compound; space group; case; functional; remark; result
IrPtSi2; P21/m; (001) slab, 6.0-Å-thick slab; r2SCAN+SOC; -; density of states within about 0.2 eV of the Fermi energy 0.346 states/eV per atom
VSn2S6; C2/m; 2D slab, 2 layers thick; DFT (LDA); doubtful: the cells may differ in a second way, such as a distortion that only some of them made, so their differences needn't come from the stated change; "density of states within about 0.2 eV of the Fermi energy 0.362 states/eV per atom; spin polarization near the Fermi level 61.45 %"
WMo3; P4/mmm; (110) slab, 6.7-Å-thick slab; DFT-PBE; -; density of states within about 0.2 eV of the Fermi energy 0.881 states/eV per atom
rocksalt ZrN; -; (110) slab, 9.6-Å-thick slab; DFT-PBEsol; -; density of states within about 0.2 eV of the Fermi energy 0.345 states/eV per atom
NbMoN2; P-6m2; (11-20) slab, 5.8-Å-thick slab; DFT-PBEsol; -; density of states within about 0.2 eV of the Fermi energy 0.552 states/eV per atom
hcp Y; P63/mmc; -; DFT (LDA); -; "density of states within about 0.2 eV of the Fermi energy 1.997 states/eV per atom; average band velocity magnitude at EF 2.619 10⁵ m/s"
tetragonal WSi2; -; (110) slab, 6.9-Å-thick slab; PW91; -; density of states within about 0.2 eV of the Fermi energy 0.720 states/eV per atom
TiCoSi; Pnma; (001) slab, 10.2-Å-thick slab; DFT-PBEsol; -; density of states within about 0.2 eV of the Fermi energy 1.054 states/eV per atom
TaWSe4; C2/m; 2D slab, 1L; WC; -; density of states within about 0.2 eV of the Fermi energy 0.549 states/eV per atom
fcc Ti; -; -; DFT-PBE; -; "density of states within about 0.2 eV of the Fermi energy 1.728 states/eV per atom; average band velocity magnitude at EF 3.374 10⁵ m/s"
body-centered cubic Nb; -; (110) slab, 11.5-Å-thick slab; SCAN; -; density of states within about 0.2 eV of the Fermi energy 1.278 states/eV per atom
alpha-MoGe2; -; (100) slab, 6.3-Å-thick slab; DFT-PBE; -; density of states within about 0.2 eV of the Fermi energy 0.634 states/eV per atom
PtPdGeSi; Pmn21; (100) slab, 7.2-Å-thick slab; DFT-r2SCAN; -; density of states within about 0.2 eV of the Fermi energy 0.420 states/eV per atom
Mg2AuCd; Fm-3m; (110) surface, 4.7 Å film; RPBE; -; density of states within about 0.2 eV of the Fermi energy 0.384 states/eV per atom
Nb2Mo3; -; (100) slab, approx. thickness: 13 Å, orientation: {211} (parent cubic basis), substitution: Re for outermost Mo; WC; -; density of states within about 0.2 eV of the Fermi energy 0.732 states/eV per atom
6R-TaS2; -; 2D slab, 3 layers thick; DFT-PBE; -; density of states within about 0.2 eV of the Fermi energy 0.615 states/eV per atom
Ru; -; (111) film, about 11 Å thick, with Ir for the outermost Ru; DFT-PBEsol; -; density of states within about 0.2 eV of the Fermi energy 1.114 states/eV per atom
MgSi; P-1; (010) slab, 11.5-Å-thick slab; DFT-r2SCAN; -; density of states within about 0.2 eV of the Fermi energy 0.191 states/eV per atom
Ni3Sn4; C2/m; -; DFT (LDA); -; density of states within about 0.2 eV of the Fermi energy 0.444 states/eV per atom
TaMoS2Se2; Pm; -; DFT-PBEsol; -; density of states within about 0.2 eV of the Fermi energy 0.530 states/eV per atom
TiCu; -; (100) slab, thickness ≈ 8 Å, Al substituted for the outermost Cu; vdW-DF-cx; -; density of states within about 0.2 eV of the Fermi energy 0.900 states/eV per atom
HfTi4N5; I4/m; (001) slab, 8.7-Å-thick slab; DFT-PBEsol; -; density of states within about 0.2 eV of the Fermi energy 0.448 states/eV per atom
bcc In; -; (110) slab, 13.5-Å-thick slab; PBE+D3; -; density of states within about 0.2 eV of the Fermi energy 0.529 states/eV per atom
PtNiAl3; P3m1; (11-20) surface, 4.1 Å film; DFT-r2SCAN; doubtful; density of states within about 0.2 eV of the Fermi energy 0.496 states/eV per atom
MnGe; P213; (001) slab, 7.0-Å-thick slab; rSCAN; -; "density of states within about 0.2 eV of the Fermi energy 0.592 states/eV per atom; spin polarization near the Fermi level -30.88 %; largest single-site spin moment (m_max) 3.352 Bohr magnetons"
TiSnSSe3; Pm; 2D slab, 1L; DFT-PBE; -; density of states within about 0.2 eV of the Fermi energy 0.206 states/eV per atom
MoCu2Al; P4/mmm; (110) slab, 7.9-Å-thick slab; DFT-PBE; -; density of states within about 0.2 eV of the Fermi energy 0.479 states/eV per atom
TiMo2Si6; C222; (001) slab, 12.9-Å-thick slab; DFT-PBEsol; -; density of states within about 0.2 eV of the Fermi energy 0.458 states/eV per atom
Co2C; Pnnm; (001) slab, 5.7-Å-thick slab; DFT (LDA); -; density of states within about 0.2 eV of the Fermi energy 1.533 states/eV per atom
WC-type NbN; P-6m2; (11-20) slab, 5.9-Å-thick slab; DFT-PBEsol; -; density of states within about 0.2 eV of the Fermi energy 0.621 states/eV per atom
MnZnO2; P-6m2; -; WC; not the ground state; "density of states within about 0.2 eV of the Fermi energy 0.147 states/eV per atom; spin polarization near the Fermi level 80.02 %; largest single-site spin moment (m_max) 4.490 Bohr magnetons"
RhPd2; P-3m1; (0001) slab, 6.7-Å-thick slab; DFT (LDA); -; density of states within about 0.2 eV of the Fermi energy 2.155 states/eV per atom